Computed values

a-In–Ga–Zn–O with cation ratio In:Ga:Zn = 3:2:1, O atom (bonded to 1 In and 2 Ga; 3.50 Å from the defect) at interstitial H (charge -1; as H on metal; nearest metals Zn at 1.8 Å, In at 1.9 Å, Ga at 2.9 Å, Zn at 3.1 Å and In at 3.1 Å); DFT (r2SCAN) (remark: not checked against measurements; a learned potential made the glass; usually not the lowest form at this charge; without the cell's charged background, about 0.2 eV higher per unit of positive charge; with the core hole its sign may differ); O 1s binding energy shift without final-state effects, relative to the O average in the defect-free film: -0.17 eV; initial-state chemical shift of the O 1s XPS binding energy from the same atom's defect-free value: -0.23 eV
InGaZnO₄ (amorphous, low density, 5.53 g/cm³), O atom (bonded to 1 Ga and 3 Zn; 3.57 Å from the defect) at an O vacancy holding one H (charge +1; as H on metal; the missing O was bonded to 1 In, 1 Ga and 1 Zn; nearest metals Zn at 1.9 Å, In at 2.1 Å, Ga at 2.7 Å, Zn at 3.4 Å and Zn at 3.4 Å); DFT (r2SCAN) (remark: not checked against measurements; a learned potential made the glass; includes a lasting rearrangement of the glass; without the cell's charged background, about 0.2 eV higher per unit of positive charge; with the core hole its sign may differ); O 1s binding energy shift without final-state effects, relative to the O average in the defect-free film: 0.69 eV; initial-state chemical shift of the O 1s XPS binding energy from the same atom's defect-free value: 0.18 eV